Task: estimate the r²SCAN+rVV10 result for KHf12B16Bi7 (space group R3m).
Answer: formation energy -0.77 eV atom⁻¹